Task: estimate the r2SCAN with spin–orbit coupling result for F8 In2 Mg1 in C2/m.
Answer: r2SCAN gap with the coupling 4.96 eV

Q: What does r2SCAN with spin–orbit coupling give for Rb2CdZn2Se4 in C2/m?
A: The r2SCAN gap with the coupling is 1.99 eV.

Q: What does r2SCAN with spin–orbit coupling give for N6 O14 Zn1 in Fdd2?
A: The r2SCAN gap with the coupling is 1.71 eV.

Q: What does r2SCAN with spin–orbit coupling give for B1 F1 O1 in Cm?
A: The r2SCAN gap with the coupling is 7.91 eV.

Q: What does r2SCAN with spin–orbit coupling give for Ba1 Sb2 Te4 in Fdd2?
A: The r2SCAN gap with the coupling is 0.95 eV.

Task: estimate the r2SCAN with spin–orbit coupling result for Ge1 N4 Si1 Zn2 in P2₁.
Answer: r2SCAN gap with the coupling 3.17 eV

Task: estimate the r2SCAN with spin–orbit coupling result for C₂₀H₁₂N₂O₂ in P1̄.
Answer: r2SCAN gap with the coupling 1.47 eV

Q: What does r2SCAN with spin–orbit coupling give for Na10O3Cl4 in I4/mmm?
A: The r2SCAN gap with the coupling is 2.72 eV.

Q: What does r2SCAN with spin–orbit coupling give for umbite-type K₂TiSi₃O₉·H₂O?
A: The r2SCAN gap with the coupling is 4.03 eV.

Q: What does r2SCAN with spin–orbit coupling give for KZnSbS3 in P21/m?
A: The r2SCAN gap with the coupling is 2.06 eV.

Task: estimate the r2SCAN with spin–orbit coupling result for Cu2 Hf1 S3 in P2₁/m.
Answer: r2SCAN gap with the coupling 0.82 eV

Q: What does r2SCAN with spin–orbit coupling give for C₁₄H₁₉BrO₄ in P2₁?
A: The r2SCAN gap with the coupling is 3.88 eV.

Q: What does r2SCAN with spin–orbit coupling give for MgTe6O13 in R-3?
A: The r2SCAN gap with the coupling is 3.45 eV.

Q: What does r2SCAN with spin–orbit coupling give for Ba1 Bi2 Cd1 Rb2 in Pmc2₁?
A: The r2SCAN gap with the coupling is 0.00 eV.

Task: estimate the r2SCAN with spin–orbit coupling result for Ag1 C2 Lu1 O6 in C2/c.
Answer: r2SCAN gap with the coupling 3.53 eV

Task: estimate the r2SCAN with spin–orbit coupling result for O6 Pb2 Sb1 Y1 in C2/c.
Answer: r2SCAN gap with the coupling 3.03 eV

Q: What does r2SCAN with spin–orbit coupling give for Bi4 Mg1 O8 in P1?
A: The r2SCAN gap with the coupling is 1.45 eV.

Q: What does r2SCAN with spin–orbit coupling give for C₉H₆BrClO in P2₁/c?
A: The r2SCAN gap with the coupling is 2.93 eV.

Q: What does r2SCAN with spin–orbit coupling give for As6 O13 in P2₁/m?
A: The r2SCAN gap with the coupling is 1.81 eV.

Q: What does r2SCAN with spin–orbit coupling give for Fr1 K1 S1 in P4/nmm?
A: The r2SCAN gap with the coupling is 2.49 eV.

Q: What does r2SCAN with spin–orbit coupling give for Ba3In2(PO4)4 in P21/c?
A: The r2SCAN gap with the coupling is 4.76 eV.

Q: What does r2SCAN with spin–orbit coupling give for Li1 S4 Tl1 Y2 in Cmcm?
A: The r2SCAN gap with the coupling is 1.86 eV.

Task: estimate the r2SCAN with spin–orbit coupling result for Al1 Mn1 Si1 in I4mm.
Answer: r2SCAN gap with the coupling 0.85 eV

Q: What does r2SCAN with spin–orbit coupling give for O11 Sr4 Zr4 in P1?
A: The r2SCAN gap with the coupling is 0.57 eV.

Q: What does r2SCAN with spin–orbit coupling give for Hg1 I3 K1 in Pna2₁?
A: The r2SCAN gap with the coupling is 2.07 eV.

Task: estimate the r2SCAN with spin–orbit coupling result for Ag2 K1 P2 Rb3 in Pm.
Answer: r2SCAN gap with the coupling 1.42 eV

Task: estimate the r2SCAN with spin–orbit coupling result for Li2ScBr5 in Cm.
Answer: r2SCAN gap with the coupling 3.60 eV

Task: estimate the r2SCAN with spin–orbit coupling result for As2 Ba1 O8 Zn2 in R3̄.
Answer: r2SCAN gap with the coupling 3.50 eV

Task: estimate the r2SCAN with spin–orbit coupling result for As2 Ba1 Mg2 in I4/mmm.
Answer: r2SCAN gap with the coupling 0.93 eV

Task: estimate the r2SCAN with spin–orbit coupling result for C₈H₁₄Cl₂N₂O₂Pd in P1̄.
Answer: r2SCAN gap with the coupling 2.65 eV

Task: estimate the r2SCAN with spin–orbit coupling result for β-AgAlO₂.
Answer: r2SCAN gap with the coupling 1.23 eV
Experimentally, AgAlO2 (Pna21) has a band gap of 2.95 eV (orthorhombic β).

Q: What does r2SCAN with spin–orbit coupling give for In3 Sc2 Se6 Y1 in C2/m?
A: The r2SCAN gap with the coupling is 0.44 eV.